Computed values

Sr3Ca3GeO8 (space group C2/m) / vdW-DF3-opt2 / excess enthalpy over a mechanical mixture of Fm-3m Ca6GeO8 and Fm-3m Sr6GeO8: 31.54 meV/atom